Computed values

According to vdW-DF2, HfCp2Cl2 adsorbed on bare TiN(100) (0.86 intact molecules per nm²) has a shortest bond from adsorbate Cl to surface Ti of 2.80 Å. At the r2SCAN+rVV10 level, an inhibitor layer of 1-hexyne (bound by BuCCH + OH* → C6H9* + H2O) on amorphous HfO$_{2}$ with 6.7 OH per 100 Å² of surface (0.8 molecules per nm² in a 1.19 nm² surface cell) (remark: one patch of a glass that a learned potential made) shows a fraction of the surface covered by the molecules' van der Waals spheres of 0.28, a diameter of the widest opening of 7.8 Å and a mean height of the molecules' top atoms above the surface of 3.4 Å. According to ωB97M-V/SMD//B3LYP-D4 with no outer waters and a literature proton hydration energy, the aqueous equilibrium [Ir(OH)4(H2O)2]⁻ ⇌ [Ir(OH)5(H2O)]²⁻ + H⁺ (remark: this method missed its lab check; the method's mean absolute error on like measurements is 4.1 log units) has a pKa at 25 °C of 13.1 and a standard Gibbs energy of reaction at 25 °C of 74.7 kJ/mol. According to HSE06-D3//r2SCAN+rVV10, EtNH2 adsorbed on α-quartz SiO2(0001) with 9.7 geminal silanols per nm² (0.70 intact molecules per nm²) (remark: the same calculation in r2SCAN+rVV10 missed its lab check) has an adsorption energy (negative if bound) of -0.78 eV.